{"formula": "orthorhombic Ga₂ScY₅O₂", "sg": "Amm2", "xc": "DFT-PBEsol", "E_f [eV atom⁻¹]": -1.5}
{"formula": "orthorhombic CTe₂", "sg": "Pbcn", "case": "under an applied pressure of 2 GPa", "xc": "hybrid DFT (HSE06)", "computed band gap Eg [eV]": 0.4}
{"formula": "SnTiO4", "sg": "Cc", "xc": "DFT (r2SCAN)", "atomic volume [Å³ per atom]": 24}
{"formula": "Zr2FeIr", "sg": "P4/mmm", "case": "spins up-up-down", "xc": "rev-vdW-DF2+SOC", "remark": "doubtful", "ΔE vs. the FM-start solution [meV per Fe atom]": 14.52}
{"formula": "Hf3FeNi2", "sg": "P4/mmm", "xc": "PET-OMat-S (machine-learned potential)", "K0 [GPa]": 147}
{"formula": "orthorhombic Sn₃S", "sg": "Pmm2", "xc": "vdW-DF-cx", "remark": "doubtful: the k-mesh, or the interpolation on it, may be too coarse", "mean density of states in a window of roughly ±0.2 eV centred on EF [states/eV per atom]": 0.409, "Fermi-surface average of vF [10⁵ m/s]": 7.209}
{"formula": "MoRu4Co3", "sg": "Cmm2", "case": "at 3 GPa", "xc": "DFT-PBEsol", "atomic volume [Å³ per atom]": 12}
{"formula": "thiourea (CH₄N₂S) phase VI", "case": "under an applied pressure of 1 GPa", "xc": "rVV10", "computed band gap Eg [eV]": 3.0}
{"formula": "CsCl-type GaCo", "case": "uniaxial strain ε = +3.6% along [001]", "xc": "r2SCAN-L", "Fermi-surface average of vF [10⁵ m/s]": 2.965, "strain-induced change in total energy [meV atom⁻¹]": 2.799, "longitudinal stress in uniaxial tension (+) or compression (−) [GPa]": 1.505}
{"formula": "tetragonal Ti₂ZrMoO₈", "sg": "P422", "xc": "CHGNet 0.3.0 (machine-learned potential)", "softest optical mode frequency at q = 0 (negative if unstable) [cm⁻¹]": 127.4}
{"formula": "tetragonal PdRh₆Co", "sg": "P4/mmm", "xc": "DFT-PBEsol", "atomic volume [Å³ per atom]": 13}
{"formula": "tetragonal Pb₂ZnTi", "sg": "P4/mmm", "xc": "hybrid DFT (HSE06)", "softest optical mode frequency at q = 0 (negative if unstable) [cm⁻¹]": -35.63}
{"formula": "TiVPt2Se8", "sg": "P2/m", "xc": "r2SCAN+rVV10", "ρ [g cm⁻³]": 7.186, "⟨dNN⟩ [angstrom]": 2.523, "lattice parameter along the a axis [angstrom]": 6.210, "b lattice parameter [angstrom]": 3.607, "c lattice constant [angstrom]": 11.56, "conventional unit-cell parameter β [degrees]": 90.96}
{"formula": "trigonal Ru₂CeMgP₂", "sg": "P-3m1", "xc": "hybrid DFT (HSE06)", "computed band gap Eg [eV]": 0.0}
{"formula": "Mg2Y3Al", "sg": "P-3m1", "xc": "DFT-PBEsol", "mean density of states in a window of roughly ±0.2 eV centred on EF [states/eV per atom]": 0.988, "arithmetic mean of the Voigt and Reuss shear moduli [GPa]": 30.75, "Young's modulus (Voigt–Reuss–Hill average) [GPa]": 77.04, "elastic modulus C11 [GPa]": 110.7, "elastic modulus C12 [GPa]": 30.23, "elastic modulus C13 [GPa]": 16.05}
{"formula": "orthorhombic CO₂", "sg": "Pbcn", "xc": "r2SCAN+D3(BJ)", "computed band gap Eg [eV]": 7.3}